Crystal & Method & Remark & Site-exchange rate per path with a top-layer atom, 25 °C [s⁻¹] & Site-exchange rate per path with a top-layer atom, 100 °C [s⁻¹] & Site-exchange rate per path with a top-layer atom, 250 °C [s⁻¹] & Site-exchange rate per path with a top-layer atom, 400 °C [s⁻¹] \\
\hline
a single W adatom on Pt(111) under 3% of biaxial compression & transition-state theory on r2SCAN+rVV10 & not checked against measurements; the program warned about an electronic state; the prefactor is assumed, and may be tenfold off & 5.5 & 1800 & 1.5e+06 & 6.4e+07 \\
a single Zn adatom on Mg(0001) & transition-state theory on PBEsol with r2SCAN+rVV10's prefactor & the same calculation in r2SCAN+rVV10 missed its lab check on barriers; the prefactor is assumed, and may be tenfold off & 4900 & 250000 & 2.2e+07 & 2.7e+08 \\
one adsorbed Ir atom on an Au(111) substrate & transition-state theory on RPBE with r2SCAN+rVV10's prefactor & the same calculation in r2SCAN+rVV10 missed its lab check on barriers; functionals disagree on its spin; the prefactor is assumed, and may be tenfold off & 160000 & 4.5e+06 & 1.9e+08 & 1.5e+09 \\
one adsorbed Mg atom on an Al(100) substrate & transition-state theory on r2SCAN+rVV10 & this method missed its lab check on barriers; the prefactor is assumed, and may be tenfold off & 4.9e+06 & 8.7e+07 & 2.3e+09 & 1.4e+10 \\
one adsorbed Au atom on an Ag(100) substrate & transition-state theory on PBEsol with r2SCAN+rVV10's prefactor & the same calculation in r2SCAN+rVV10 missed its lab check on barriers; the prefactor is assumed, and may be tenfold off & 29 & 4400 & 1.3e+06 & 3.2e+07 \\
a single Hf adatom on Fe(100) & transition-state theory on r2SCAN+rVV10 with RPBE's prefactor & this method missed its lab check on barriers; the prefactor is assumed, and may be tenfold off & 0.013 & 8.8 & 15000 & 920000 \\
one adsorbed Re atom on an Ni(100) substrate & transition-state theory on r2SCAN+rVV10 with RPBE's prefactor & this method missed its lab check on barriers; the adatom is metastable, as it's lower once it enters or rearranges the surface; the prefactor is assumed, and may be tenfold off & 5e-05 & 0.13 & 940 & 130000 \\
isolated Ni_ad on Cu(110) (biaxial tension, ε = 1.5%) & transition-state theory on PBEsol with r2SCAN+rVV10's prefactor & not checked against measurements; the adatom is metastable, as it's lower once it enters or rearranges the surface; the prefactor is assumed, and may be tenfold off & 770000 & 1.6e+07 & 5e+08 & 3.4e+09 \\